Q: What does DFT-r2SCAN give for orthorhombic V6Cr5Mn (Immm)?
A: The shear modulus G is 63.3 GPa, the tensile modulus is 164 GPa, the Poisson's ratio (μ) is 0.29, the D_calc is 6.76 g/cm^3, the bulk modulus of elasticity is 131 GPa and the Ranganathan–Ostoja-Starzewski anisotropy index is 0.94.

Q: What does DFT-r2SCAN give for cubic Co3Si (Fm-3m)?
A: The mean Bader charge on cobalt atoms is -0.08 e and the mean Bader charge on silicon atoms is 0.23 e.